Simulation summary

## hydrolytic cleavage of the germanium–silicon bond of the SiGe model compound Ge(SiH$_3$)$_3$-SiH$_3$ facilitated by aqueous NH$_3$, 3 additional explicit waters, etchant concentration 1 mol/L, direct mechanism with no adduct formation, alternative to the lowest-energy path located
r²SCAN-D4/SMD//B3LYP-D4 results
remark: this method missed its lab check; ωB97M-V's barriers for Ge and SiGe are far above those from measured etch rates
ΔG‡(25 °C, largest rise from reactants or any earlier minimum): 177.0 kJ/mol